Formula & Space group & Case & Theory & Remark & Result \\
\hline
CsBiS2 & R3m & - & PBEsol+D3(BJ) & - & formation energy -0.95 eV per atom \\
Nb$_2$Cu & I4/mcm & - & HSE12 & without LO-TO splitting & highest zone-center phonon 322 cm⁻¹ \\
Rb$_2$GeSeTe & P2$_1$/m & - & r²SCAN & - & static dielectric constant 9.3 \\
Ti$_2$NiB$_2$ & P4/mbm & - & r²SCAN & - & resistivity from phonons at 300 K (in the basal plane) 62.50 μΩ cm; resistivity from phonons at 300 K (along c) 33.32 μΩ cm; electron-phonon coupling constant λ 0.349; electrons' mean free path at 300 K 4.071 nm \\
Ba$_2$Cd$_2$Au$_4$ZnAg & C222 & - & r²SCAN & - & bulk modulus 59 GPa \\
RbIF$_6$ & R-3 & - & r²SCAN+D3(BJ)-ATM & without LO-TO splitting & highest zone-center phonon 568 cm⁻¹ \\
CuBiOTe & P4/nmm & uniaxial [100] strain of +0.75% & r²SCAN & without LO-TO splitting & highest zone-center phonon 371 cm⁻¹ \\
MnReRh4Al6 & I4/mmm & - & PET-OMat-S (machine-learned potential) & - & shear modulus (Hill average) 93.89 GPa; Young's modulus (Hill average) 240.1 GPa; highest zone-centre vibration of the computed cell 377.7 cm⁻¹; energy of mixing from MnRh2Al3 and ReRh2Al3 in the P4/mmm structure -20.28 meV/atom; Poisson's ratio (Hill average) 0.278; longitudinal speed of sound in a polycrystal 6.088 km/s \\
In$_2$As & P6$_3$/mmc & - & GGA-PBEsol & without LO-TO splitting & highest zone-center phonon 130 cm⁻¹ \\
TiIr$_3$O$_8$ & R-3 & - & DFT-LDA & - & volume 9.5 Å³ per atom \\
Mo$_2$GaC MAX phase & - & uniaxial [1-100] strain of -2% & OFR2 & - & density of states within about 0.2 eV of the Fermi level 0.556 states/eV per atom \\
WIn2PO8 & Cmmm & - & GGA-PBEsol & - & density of states within about 0.4 eV of the Fermi level 0.200 states/eV per atom; shear modulus (Hill average) 89.56 GPa; Young's modulus (Hill average) 233.8 GPa; Poisson's ratio (Hill average) 0.306; longitudinal speed of sound in a polycrystal 6.662 km/s; transverse speed of sound in a polycrystal 3.525 km/s \\
ZrHfNi$_2$Ge$_4$ & P4mm & - & MACE-MPA-0 (machine-learned potential) & without LO-TO splitting & highest zone-center phonon 251 cm⁻¹ \\
Ca$_2$LaAl$_9$ & R-3m & - & GGA-PBEsol & - & density of states within about 0.4 eV of the Fermi level 0.462 states/eV per atom; shear modulus (Hill average) 41.34 GPa; Young's modulus (Hill average) 102.9 GPa; elastic constant C11 123.7 GPa; elastic constant C12 40.99 GPa; elastic constant C13 35.36 GPa \\
Zn$_2$AlNO$_2$ & Cmc2$_1$ & - & SevenNet-l3i5 (machine-learned potential) & - & bulk modulus 141 GPa \\
Ca2HgO3 & R-3m & - & DSH & - & computed band gap 4.66 eV \\